crystal	symmetry	method	result
AcBiO₆Ti	P3̄1c	DFT (r2SCAN)	effective mass of holes in the a–b plane 7.7 mₑ; c-axis hole effective mass 4.2 mₑ
La₂S₆Tl₃U	C2/m	r2SCAN+rVV10	b-axis hole effective mass 7.2 mₑ; m* of holes at 2° from the normal to (100) 8.8 mₑ; effective mass of holes at 2° to the c-axis 27 mₑ
AuPb₄Rb₃	Pmmn	DFT (r2SCAN)	c-axis hole effective mass 0.31 mₑ; hole effective mass along the a axis 0.49 mₑ
Ba₂S₈Ti₃	C2/m	r2SCAN+rVV10	b-axis hole effective mass 0.38 mₑ; effective mass of holes at 6° to the c-axis 1.3 mₑ; m* of holes at 6° from the normal to (100) 12 mₑ
C₂₀H₁₄CuO₁₀	P1̄	r2SCAN+rVV10	hole effective mass at 29° from the a axis 20 mₑ
CuNiFeF6	P42nm	r2SCAN+U	effective mass of holes in the a–b plane 12 mₑ; c-axis hole effective mass 8.2 mₑ
MgCrBO4	Pnma	r2SCAN+U	c-axis hole effective mass 2.1 mₑ; b-axis hole effective mass 3.1 mₑ; hole effective mass along the a axis 19 mₑ
Br₆MnNi₂	C2/m	r2SCAN+U+rVV10	b-axis hole effective mass 0.52 mₑ
Ba₂CuO₇Si₂	C2/c	DFT (r2SCAN)	hole eff. mass (10° from [101]) 3.5 mₑ; hole eff. mass (11° from [101̄]) 8.3 mₑ
B₃FrH₈	Cmcm	r2SCAN+rVV10	c-axis hole effective mass 1.4 mₑ; hole effective mass along the a axis 4.7 mₑ; b-axis hole effective mass 27 mₑ
AgBrCaSe	R3̄m	r2SCAN+rVV10	effective mass of holes in the a–b plane 1.7 mₑ; c-axis hole effective mass 7.4 mₑ
Pt₂RbSe₃	R3̄m	r2SCAN+rVV10	effective mass of holes in the a–b plane 1.4 mₑ; c-axis hole effective mass 1.8 mₑ